Simulation summary

When NaO [P63/mmc] is calculated with r2SCAN, the calculated lowest direct bandgap is 2.410 eV.
When CsLuTeSe [R3m] is calculated with r2SCAN+D3(BJ)-ATM, the calculated lowest direct bandgap is 2.155 eV.